With DFT (PBEsol), we obtain for Ni2GeSi [P21/m] (at 7.5 GPa) a maximum distance from Si to its first-shell neighbors of 2.358 Å and a dilatation ΔV/V of -4.043 %.